Calculated properties

Formula  Symmetry  Case  Theory  Remark  Result
AlGa4P5  I-4m2, #119  (100) surface plane, 3.9 Å thin film  PBE  -  mean nearest-neighbour distance 2.305 Å; geometric slab thickness excluding atomic radii 2.680 Å; closest atom–atom distance 2.303 Å
WZrN2  P-6m2, #187  (11-20) surface plane, 7.3 Å thin film  PBE  -  mean nearest-neighbour distance 2.094 Å; geometric slab thickness excluding atomic radii 6.181 Å; closest atom–atom distance 2.028 Å
HZO  C2/m, #12  freestanding sheet, 1-layer slab  PBE+D3(BJ)  -  mean nearest-neighbour distance 2.103 Å; thickness between the outermost atoms 1.937 Å; cell parameter a 3.249 Å; lattice parameter b 5.628 Å
magnesium telluride  F-43m, #216  (110) surface plane, 11.5 Å thin film  PBE  -  mean nearest-neighbour distance 2.771 Å; geometric slab thickness excluding atomic radii 9.549 Å; closest atom–atom distance 2.740 Å
Cd5SSe2Te2  R3m, #160  (11-20) surface plane, 6.7 Å thin film  PBE  -  mean nearest-neighbour distance 2.657 Å; geometric slab thickness excluding atomic radii 5.172 Å; closest atom–atom distance 2.496 Å
KYS2  R-3m  (11-20) surface, 6.1 Å film  r²SCAN  -  mean nearest-neighbour distance 2.776 Å; geometric slab thickness excluding atomic radii 4.500 Å; closest atom–atom distance 2.591 Å
LuAl3  P63/mmc  (10-10) surface, 10.5 Å film  PBEsol  -  mean nearest-neighbour distance 2.817 Å; geometric slab thickness excluding atomic radii 8.543 Å; closest atom–atom distance 2.756 Å
hcp Pt  P63/mmc  (11-20) surface, 5.5 Å film  PBE  -  mean nearest-neighbour distance 2.548 Å; geometric slab thickness excluding atomic radii 3.728 Å; closest atom–atom distance 2.548 Å
IrNiGe2  Pmn21  (100) surface, 3.6 Å film  PBE  -  mean nearest-neighbour distance 2.415 Å; geometric slab thickness excluding atomic radii 2.576 Å; closest atom–atom distance 2.415 Å
ε-Cu3Sn  Pmmn  (100) surface, 8.5 Å film  PBEsol  -  mean nearest-neighbour distance 2.598 Å; geometric slab thickness excluding atomic radii 6.783 Å; closest atom–atom distance 2.555 Å
trigonal tellurium  -  (0001) surface plane, 9.9 Å thin film  PBE  -  mean nearest-neighbour distance 2.807 Å; geometric slab thickness excluding atomic radii 7.120 Å; closest atom–atom distance 2.724 Å
tetragonal yttrium oxychloride  -  (100) surface plane, 3.9 Å thin film  PBE  -  mean nearest-neighbour distance 2.404 Å; geometric slab thickness excluding atomic radii 2.913 Å; closest atom–atom distance 2.166 Å
KCsF2  P4/mmm, #123  (110) surface plane, 5.7 Å thin film  r²SCAN  -  mean nearest-neighbour distance 2.698 Å; geometric slab thickness excluding atomic radii 3.287 Å; closest atom–atom distance 2.517 Å
B1 manganese(II) oxide  -  (001) surface plane, 17.4 Å thin film  PBEsol  not the ground state  mean nearest-neighbour distance 2.156 Å; geometric slab thickness excluding atomic radii 15.24 Å; closest atom–atom distance 2.131 Å
Al2CuNi  Imm2, #44  (100) surface plane, 4.1 Å thin film  PBEsol  -  mean nearest-neighbour distance 2.421 Å; geometric slab thickness excluding atomic radii 2.886 Å; closest atom–atom distance 2.398 Å
TiWC2  -  film, in (11-20) orientation,, ~8 Å slab cut parallel to {110} of the cubic parent structure, with Nb occupying the outermost Ti sites  PBEsol  -  mean nearest-neighbour distance 2.092 Å; thickness between the outermost atoms 6.296 Å; nearest-neighbour distance from a substitution site to the rest of the slab 2.086 Å